monoclinic W3TaS5Se3 (space group #8) was studied in r2SCAN+D3(BJ), where its a-axis lattice constant equals 25.71 Å, its b-axis lattice constant equals 3.260 Å, its cell parameter along the c axis equals 5.646 Å, its crystal density equals 8.118 g/cm^3, its average nearest-neighbor distance ⟨dNN⟩ equals 2.441 Å and its cell angle beta (conventional cell) equals 102.4 degrees.

Sn7Ge7Si2 (space group P3m1) was studied in DFT (r2SCAN), where its a-axis lattice constant equals 4.266 Å, its cell parameter along the c axis equals 28.02 Å, its crystal density equals 5.249 g/cm^3 and its average nearest-neighbor distance ⟨dNN⟩ equals 2.550 Å.